Crystal; Space group; System; Functional; Remark; Result
sodium cuprate(III) (NaCuO₂); #12; free holes; HSE06 with spin–orbit coupling; -; "thermopower at 900 K for a doping level of 1e+18 cm⁻³ 886 μV/K; thermopower at 900 K for a doping level of 1e+19 cm⁻³ 688 μV/K; thermopower at 900 K for a doping level of 1e+20 cm⁻³ 490 μV/K; thermopower at 900 K for a doping level of 1e+21 cm⁻³ 295 μV/K"
Ba₅As₂OS; #36; conduction-band electrons; r2SCAN with spin–orbit coupling; The undoped crystal's own electrons and holes change the coefficient by 10 μV/K or more up to 10¹⁸ per cm³ at 900 K, and the second set's often at heavier doping and lower temperature too. Those values hang on the gap, and on giving electrons and holes the same relaxation time. r2SCAN usually makes a gap too narrow. HSE06 gives these bands a gap of 1.12 eV; thermopower at 900 K for a doping level of 1e+21 cm⁻³ -53 μV/K
Ca₃Ga₂As₄; #58; free holes; r2SCAN with spin–orbit coupling; The undoped crystal's own electrons and holes change the coefficient by 10 μV/K or more up to 10¹⁸ per cm³ at 600 K and up to 10¹⁹ at 900 K, and the second set's often at heavier doping and lower temperature too. Those values, of which some even have their sign reversed, hang on the gap, and on giving electrons and holes the same relaxation time. r2SCAN usually makes a gap too narrow. HSE06 gives these bands a gap of 0.77 eV; thermopower at 900 K for a doping level of 1e+18 cm⁻³ -6 μV/K
Na₆Ge₂S₇; #15; conduction-band electrons; HSE06 with spin–orbit coupling; -; thermopower at 900 K for a doping level of 1e+21 cm⁻³ -18 μV/K
jeremejevite Al₆(BO₃)₅F₃; -; conduction-band electrons; r2SCAN with spin–orbit coupling; -; thermopower at 900 K for a doping level of 1e+21 cm⁻³ -32 μV/K
Ba₃Ga₂N₄; #52; conduction-band electrons; r2SCAN with spin–orbit coupling; -; thermopower at 900 K for a doping level of 1e+21 cm⁻³ -40 μV/K
PdSO3; P21/m; holes; HSE06 with spin–orbit coupling; -; "thermopower at 900 K for a doping level of 1e+18 cm⁻³ 748 μV/K; thermopower at 900 K for a doping level of 1e+19 cm⁻³ 550 μV/K; thermopower at 900 K for a doping level of 1e+20 cm⁻³ 353 μV/K; thermopower at 900 K for a doping level of 1e+21 cm⁻³ 169 μV/K"
aluminium monoselenide (AlSe); #194; free holes; HSE06 with spin–orbit coupling; -; thermopower at 900 K for a doping level of 1e+21 cm⁻³ 83 μV/K